Calculated properties

## Ir₂FeNb in P4/mmm, #123
r2SCAN+SOC results
DOS near EF (about ±0.2 eV): 0.741 states/eV per atom
max. atomic spin moment ms: 2.465 μ_B
max. abs. orbital moment on a single atom: 0.064 μ_B